Simulation summary

| formula | symmetry | theory | aggregate compressional wave velocity VP [km s⁻¹] | polycrystalline transverse sound velocity [km s⁻¹] | elastic Debye temperature θD [K] |
|---|---|---|---|---|---|
| Al3 As5 B2 | Imm2 | DFT-PBEsol | 6.208 | 3.645 | 452.6 |